Crystal	Space group	System	observed	Theory	Remark	Bulk modulus [GPa]
PbPd<sub>3</sub>S<sub>4</sub>	Pmmm	-	-	PET-OMat-S (machine-learned potential)	-	66
NbW<sub>2</sub>Mo	C2/m	C2/m order with 67% unlike pairs	-	PET-OMAD-S (machine-learned potential)	-	251
ordered MgSn<sub>0.5</sub>Si<sub>0.5</sub>O<sub>3</sub>	Cm	-	-	PBEsol	-	96
tin (Sn)	Fm-3m	-	Sn (white, I41/amd): bulk modulus 55 GPa	PET-OMat-S (machine-learned potential)	-	47
Sn<sub>3</sub>SSe<sub>2</sub>	Immm	-	-	r2SCAN	-	54
CoAg<sub>2</sub>Cu	Pmm2	-	-	PET-OMat-S (machine-learned potential)	-	113
GeHf<sub>2</sub>N<sub>4</sub>	P2<sub>1</sub>/m	-	-	MACE-MPA-0 (machine-learned potential)	-	95
Co<sub>3</sub>Ni<sub>2</sub>Si<sub>10</sub>	I4/mmm	-	-	PET-OMat-S (machine-learned potential)	-	155
BaSrZr2O6	Pmm2	-	-	rigid-ion Morse (force field)	doubtful	181
rock-salt yttrium monosulfide	-	-	bulk modulus 96.95 GPa	MACE-MPA-0 (machine-learned potential)	-	90
Na<sub>4</sub>RhO<sub>4</sub>	I4/m	-	-	MACE-MPA-0 (machine-learned potential)	-	41
InB<sub>2</sub>P<sub>2</sub>As	I-4m2	-	-	PBEsol	-	113
WVC2	Pmm2	-	-	PET-OMat-S (machine-learned potential)	-	337
EuPd<sub>2</sub>Ge<sub>2</sub>	P4/nmm	-	-	PET-OMat-S (machine-learned potential)	-	90
rock-salt TiC	Fm-3m	-	bulk modulus 242 GPa (cubic, polycrystal, 293 K)	SevenNet-l3i5 (machine-learned potential)	-	227
Ru<sub>4</sub>Pt	P-3m1	-	-	PET-OMat-S (machine-learned potential)	-	280
TiTaRu2	Fm-3m	-	-	PBE	-	234
CsCl-type CaPd	Pm-3m	-	-	PBE	-	55
ordered Zn<sub>3</sub>P<sub>1.5</sub>As<sub>0.5</sub>	R-3m	-	-	PET-OMat-S (machine-learned potential)	-	67
NiAgPt<sub>2</sub>	P4/mmm	-	-	MACE-MPA-0 (machine-learned potential)	-	173
BiRuAl<sub>2</sub>O<sub>6</sub>	R3	-	-	PET-OMat-S (machine-learned potential)	-	163
ReSeTe	P-3m1	-	-	PBE+D3(BJ)	-	43
Be<sub>2</sub>AsI	P3m1	-	-	LDA	-	39
Ge<sub>11</sub>Sn	P3m1	-	-	GFN1-xTB (tight binding)	-	68